La8RhSb2 in C2/m; r²SCAN; mean atoms-in-molecules (AIM) basin volume for La 32.3 Å3; mean atoms-in-molecules (AIM) basin volume for Rh 34.0 Å3; mean atoms-in-molecules (AIM) basin volume for Sb 41.9 Å3